## clean ruthenium (0001) surface, reaction Hf(OiPr)4 → C12H27HfO4* + H* (by C-H scission; Hf(OiPr)4 = tetraisopropoxohafnium) at a full inhibitor layer of (dimethylamino)trimethylsilane (bound by SiMe3(NMe2) → SiC5H14N* + ½ H2; 1.9 per nm²), less one molecule per cell,, supercell area of 1.57 nm²
r2SCAN+rVV10 results
Bader charge of the reacting Ru atom at the transition state: 0.05 e
Bader charge of the reacting C atom at the transition state: 0.42 e
Bader charge of the reacting H atom at the transition state: -0.08 e